Calculated properties

Crystal; Case; Functional; Closest bonding distance of adsorbate Si to surface N [Å]
adsorbed SiF2 on clean TiN(100); undissociated, 0.86 molecules/nm²; rev-vdW-DF2; 1.83